We ran r2SCAN+rVV10 on PdRhAg (P2/m, monoclinic) and found that its DOS within ~0.4 eV of E_F is 1.213 states/eV per atom.